Simulation summary

Q: What does HSE06@PBE give for Mg$_{2}$Zn$_{3}$O$_{5}$ in R3m?
A: The theoretical largest gap near E$_{F}$ is 3.064 eV and the theoretical HOMO-LUMO energy gap ΔE$_{HL}$ is 3.064 eV.
Experiment gives Zn0.6Mg0.4O (alloy, wurtzite, P63mc) an optical gap of 4.35 eV (film, 298 K, direct-gap plot, excitonic edge, barrier layer, optical transmittance).